Computed values

Ti6SiSb2 in P-62m by r2SCAN => bulk modulus 127 GPa